Computed values

Compound; Symmetry; Method; Remark; Mixing energy relative to Tl2TiF6 and Cs2TiF6 in the P-3m1 structure [meV per atom]
trigonal Cs1 F6 Ti1 Tl1; P3m1; DFT-HSE06; doubtful: it includes the strain energy of another functional's geometry; 1.027